Computed values

With DFT-PBEsol, we obtain for the Ta_Ti defect in layered perovskite Sr2TiO4 (substituted fraction x = 1/9) (remark: doubtful) a net μ_spin per cell of 0.097 Bohr magnetons and a maximum local spin moment of 0.009 Bohr magnetons. Calculations on the neutral v_N defect (site 4 of 7) in trigonal In2Ga6N7As in P3m1, No. 156 (48 atoms per supercell) with SCAN0 (remark: doubtful) yield a net μ_spin per cell of 0.500 Bohr magnetons and a maximum local spin moment of 0.058 Bohr magnetons.